Computed values

[r2SCAN] orthorhombic YLuCl6 (Fdd2, No. 43): formation energy = -2.60 eV per atom
[r2SCAN] YPt12Zn3 (Im-3m): formation energy = -0.53 eV per atom
[r²SCAN+rVV10] rhombohedral Pb2O3 (R3c, No. 161): formation energy = -1.12 eV per atom; vs observed: Pb2O3 (P21/c): formation enthalpy = -491.7 kJ/mol (298 K)
[r2SCAN] tetragonal TaMg2LaO6 (P42/n, No. 86): formation energy = -3.28 eV per atom
[r2SCAN] MnV2S3 (Immm): formation energy = -1.18 eV per atom
[r2SCAN] tetragonal Ga3ScBi4Ba8O24 (I4/mmm, No. 139): formation energy = -2.29 eV per atom
[HSE06] NaY2CuO4 (P-3m1): formation energy = -2.70 eV per atom
[r2SCAN] triclinic TiSc2O5 (P1, No. 1): formation energy = -3.68 eV per atom
[HSE06] LiY7Cu16O32 (P1): formation energy = -1.57 eV per atom
[r2SCAN] monoclinic Ga3Ni2 (Cm, No. 8): formation energy = -0.37 eV per atom
[r2SCAN] monoclinic TiSO6H2 (P21/c, No. 14): formation energy = -1.80 eV per atom
[HSE06] tetragonal PdSe (P42/m, No. 84): formation energy = -0.50 eV per atom